tetragonal Ca$_2$Ir$_4$ZnP$_3$ (space group #115), neutral Ir-site vacancy (VIr) (site 2 of 3), 30-atom host supercell
functional: r²SCAN+D3(BJ)
density of states within about 0.4 eV of the Fermi level: 0.399 states/eV per atom

KCdBiCl6 (space group P312), (11-20) surface, 3.5 Å film
functional: AM05
ionization energy: 6.70 eV

Ba4CuAu2 (space group C2/m)
functional: GGA-PBEsol
remark: doubtful: the cell and its end members may not have kept one structure
energy of mixing from Ba4Au3 and Ba4Cu3 in the C2/m structure: -11.45 meV/atom

Co2ZnGe (space group P4/mmm), (110) surface, 4.0 Å film
functional: HISS
calculated band gap: 0.00 eV

epsilon-Ti$_2$N (space group #136), Nb substitutional on Ti (NbTi), substituted fraction x = 1/16
functional: HSE06 hybrid DFT
substitution energy: 0.64 eV

trigonal Cu$_2$Ru$_{10}$Ir$_{15}$Co$_9$ (space group #157), closely spaced impurity pair
functional: r²SCAN+rVV10
density of states within about 0.4 eV of the Fermi level: 0.934 states/eV per atom
spin polarisation near the Fermi level: -2.25 %
net spin moment of the cell: 19.37 μB
largest spin moment on one atom: 1.990 μB

orthorhombic Mg$_5$AgZn$_2$ (space group #69), Al substitutional on Zn (AlZn), substituted fraction x = 1/8
functional: rVV10
density of states within about 0.4 eV of the Fermi level: 0.343 states/eV per atom

YAuSi, (001)-cut slab, thickness t ≈ 12 Å (ordered-cell indices)
functional: HSE06 hybrid DFT
work function: 3.06 eV

monoclinic CuAl$_2$Se$_3$I (0 1 0) (space group #8), 9.7 Å thick layer
functional: mBEEF
ionization energy: 5.37 eV

Hf6GeAs2 (space group P31m)
functional: rev-vdW-DF2
density of states within about 0.4 eV of the Fermi level: 0.449 states/eV per atom

rhombohedral LiCa$_2$AgCl$_6$ (space group #146)
functional: HSE06 hybrid DFT
calculated widest gap near the Fermi level: 5.360 eV
calculated gap between filled and empty levels: 5.360 eV

monoclinic Fe$_2$Ir$_5$Ni$_2$ (space group #12)
functional: GGA-PBEsol
remark: not the ground state
net moment: 0.63 μB/atom

orthorhombic Mg$_3$CrN$_4$ (space group #31), Si substitutional on N (SiN) (site 1 of 3), Si doping level: 6.25%
functional: GGA-PBEsol
net spin moment of the cell: 1 μB
largest spin moment on one atom: 0.520 μB

Pd3CuZn2 (space group P4/mmm), neutral Pd vacancy (next to 4 Cu, 6 Pd and 4 Zn), 24-atom cell
functional: r2SCAN meta-GGA
mean outward shift of the defect site's first shell of neighbours: -0.060 Å
largest shift of a host atom: 0.132 Å

Mg2Cu2HfSiO8 (space group C2/m)
functional: SOGGA
calculated band gap: 0.00 eV

PbGa2O4 (space group Fd-3m)
functional: r2SCAN meta-GGA
hole mass (harmonic mean over directions): 1.555 m_e